First-principles data

InSn<sub>3</sub> [I4/mmm] was studied in r²SCAN, where its imaginary part of the dielectric constant due to interband transitions at 0.5 eV equals 67, its imaginary part of the dielectric constant due to interband transitions at 0.75 eV equals 63, its imaginary part of the dielectric constant due to interband transitions at 1 eV equals 37, its imaginary part of the dielectric constant due to interband transitions at 1.25 eV equals 32, its imaginary part of the dielectric constant due to interband transitions at 1.5 eV equals 29 and its imaginary part of the dielectric constant due to interband transitions at 2 eV equals 33.
Sc5Ga2As [Amm2] was studied in r²SCAN, where its modulus of rigidity equals 63.9 GPa, its Young's modulus of elasticity equals 153 GPa, its Poisson's ratio (μ) equals 0.19, its ρ equals 4.46 g/cm^3, its bulk modulus −V(∂P/∂V) equals 82.1 GPa and its universal elastic anisotropy index equals 0.13.
AgNO<sub>3</sub> [R3c] was studied in r²SCAN, where its Bader volume averaged over Ag sites equals 18.7 Å^3, its Bader volume averaged over N sites equals 5.8 Å^3 and its Bader volume averaged over O sites equals 12.8 Å^3.
CdInPuBr6 [P-31c] was studied in r2SCAN+rVV10, where its energy separation to the next valence band of the same spin equals 0.00 eV and its E<sub>VBM</sub> − E<sub>VBM</sub>(opposite spin) equals 0.28 eV.
Within r²SCAN, ScSe [P6<sub>3</sub>/mmc] is found to have a DOS at the Fermi level of 0.45 per eV per atom.
Rb<sub>2</sub>MnCr<sub>2</sub>Se<sub>6</sub> [C2/m] was studied in r2SCAN+rVV10 shifted to the HSE06 gap, where its long-wavelength index of refraction equals 3.11, its ε<sub>∞</sub> equals 9.68, its index of refraction n for 589 nm light equals 3.10, its Δn (long-wavelength limit) equals 0.640, its birefringence value (Δn) at λ = 589 nm equals 0.438 and its direct absorption edge (α = 1 μm⁻¹) equals 0.84 eV.
Within r2SCAN+U, Sr<sub>8</sub>CuW<sub>3</sub>O<sub>18</sub> [P-1] is found to have an enthalpy of formation of -2.80 eV atom⁻¹.
SrPdGe [P-6m2] was studied in r²SCAN, where its V/N equals 24.2 Å³ per atom.
C14H20Cl2N2Na2O7S2 [C2] was studied in r2SCAN+rVV10, where its nearest-neighbour bond length d(O–H) equals 0.97 angstrom, its nearest-neighbour bond length d(C–H) equals 1.08 angstrom, its smallest carbon–carbon separation d<sub>min</sub> equals 1.39 angstrom, its nearest-neighbour bond length d(O–S) equals 1.45 angstrom, its nearest-neighbour bond length d(N–S) equals 1.60 angstrom and its nearest-neighbour bond length d(N–Cl) equals 1.76 angstrom.
Within r2SCAN+U, LiMnVO4 [Cmcm] is found to have an energy separation to the next valence band of the same spin of 0.00 eV.
AgSn4Se5 [I4/m] was studied in r2SCAN+rVV10, where its volume-specific absorption cross-section σ<sub>abs</sub>/V of a small sphere in H₂O (400–700 nm) equals 9.8 μm²/μm³ and its volume-specific absorption cross-section σ<sub>abs</sub>/V of a small sphere in H₂O (700–1350 nm) equals 2.7 μm²/μm³.
Within r²SCAN, Ba<sub>2</sub>Zn<sub>2</sub>O<sub>2</sub>TeSe [P3m1] is found to have a 5p orbital population per Ba atom (occupied states) of 5.9, an occupied Ba 5p band center relative to the valence band maximum of -11.82 eV, a 3d orbital population per Zn atom (occupied states) of 10, an occupied Zn 3d band center relative to the valence band maximum of -6.41 eV, a 2p orbital population per O atom (occupied states) of 5.4 and an occupied O 2p band center relative to the valence band maximum of -2.17 eV.
Within r²SCAN, Co3Si [Pmmn] is found to have a (ρλ)_max (worst transport axis) of 11.4 ×10⁻¹⁶ Ω m² and a transport spin polarization of 80 %.
LaPdIn<sub>2</sub> [Cmcm] was studied in r²SCAN, where its (ρλ)_max (worst transport axis) equals 18.1 ×10⁻¹⁶ Ω m².
K<sub>3</sub>Ag<sub>3</sub>Sb<sub>2</sub> [R-3m] was studied in r2SCAN+rVV10, where its in-plane (ab) hole effective mass equals 1.1 m0 and its effective hole mass along the crystallographic c axis equals 0.87 m0.
Within r2SCAN+rVV10, C<sub>12</sub>H<sub>18</sub>N<sub>6</sub>O [C2/c] is found to have a ΔE<sub>hull</sub> of 199 meV/atom, a cohesive energy of the solid of 4.60 eV atom⁻¹ and a ρ of 1.36 g/cm^3.
Within r2SCAN+rVV10, SrLa<sub>4</sub>Te<sub>5</sub> [I4/mmm] is found to have an imaginary part of the dielectric constant due to interband transitions at 3 eV of 1.6 and an imaginary part of the dielectric constant due to interband transitions at 5 eV of 8.8.
Within r²SCAN, ZnTi(BO<sub>3</sub>)<sub>2</sub> [P2<sub>1</sub>/c] is found to have a ⟨q<sub>Bader</sub>⟩(Zn) of 1.44 e, a ⟨q<sub>Bader</sub>⟩(Ti) of 2.42 e, a ⟨q<sub>Bader</sub>⟩(B) of 2.43 e and a ⟨q<sub>Bader</sub>⟩(O) of -1.45 e.
Y<sub>2</sub>Co<sub>4</sub>AlGe<sub>3</sub> [P-4m2] was studied in r²SCAN, where its nearest-neighbour bond length d(Co–Ge) equals 2.35 angstrom, its nearest-neighbour bond length d(Co–Al) equals 2.40 angstrom and its nearest-neighbour bond length d(Y–Co) equals 3.03 angstrom.
Within r²SCAN, CrIrPd<sub>2</sub> [P4/mmm] is found to have a L* of 85, a CIE a* of 3, a b* (CIELAB color) of 3 and a CIE 1976 a,b chroma of 4.
RbTiSbO<sub>4</sub> [P2<sub>1</sub>/m] was studied in r²SCAN, where its ⟨q<sub>Bader</sub>⟩(Rb) equals 0.86 e, its ⟨q<sub>Bader</sub>⟩(Ti) equals 2.23 e, its ⟨q<sub>Bader</sub>⟩(Sb) equals 1.97 e and its ⟨q<sub>Bader</sub>⟩(O) equals -1.27 e.
AuVTe<sub>4</sub> [P2<sub>1</sub>/c] was studied in r2SCAN+rVV10, where its 5p orbital population per Te atom (occupied states) equals 4.3 and its E<sub>F</sub>-referenced center of mass of the occupied Te 5p partial DOS equals -3.56 eV.
Yb<sub>4</sub>Rh<sub>7</sub>Ge<sub>6</sub> [Im-3m] was studied in r²SCAN, where its theoretical bandgap equals 0.00 eV.
Within r2SCAN shifted to the HSE06 gap + SOC, Pb2As3O6Cl [Pnma] is found to have a long-wavelength index of refraction of 2.09, an ε<sub>∞</sub> of 4.37, an index of refraction n for 589 nm light of 2.16, a Δn (long-wavelength limit) of 0.027, a birefringence value (Δn) at λ = 589 nm of 0.026 and a V<sub>d</sub> of 23.